First-principles data

Compound	Functional	Al-Br distance in the transition state (breaking bond) [Å]	Magnitude of the transition state's imaginary frequency (rigid slab) [cm-1]	Net Bader charge on the adsorbate in the transition state [e]	Zero-point correction to the forward barrier [eV]
loss of one Br atom from adsorbed Al(CH3)BrCl to the surface, forming Al(CH3)Cl* and Br*, on Al-terminated Al3Ta(110)	rev-vdW-DF2	4.94	12	-1.06	-0.01
dissociation of adsorbed AlH2Br into adsorbed AlH2 and an adsorbed Br atom on Al-terminated γ-TiAl(110)	rev-vdW-DF2	3.36	43	-1.34	-0.05